Simulation summary

HISS predicts that a single arsenic vacancy near the interface of fully strained Al0.25Ga0.75As on (001)-oriented GaAs (5.0 Å into Al0.25Ga0.75As from interface no. 1, site having 1 Al and 3 Ga atoms as bonding partners) (remark: one site in one model; shallow levels aren't counted; the defect moves or rebonds away from this site; includes a wider rearrangement of the stack) has a q(E_F = E_VBM), GaAs of 3 e and a q(E_F = E_CBM), GaAs of -3 e.